At the DFT-LDA level, hcp Ti shows a density of states N(E) averaged over approximately EF ± 0.2 eV of 1.062 states/eV per atom and a mean Fermi velocity ⟨vF⟩ of 2.739 10⁵ m/s. At the GGA-PBE level, a 2D form of HfBiCl (+1% biaxial strain in its plane) shows a density of states N(E) averaged over approximately EF ± 0.2 eV of 0.595 states/eV per atom, a ΔE vs. the undeformed cell of 1.715 meV/atom and a mean normal membrane stress (tension positive) of 0.987 N/m.